With DFT (LDA), we obtain for KSnS2 in R-3m a B_0 of 44 GPa.
With DFT-HSE06, we obtain for NbCr3Al2C2 in P3m1 a B_0 of 207 GPa.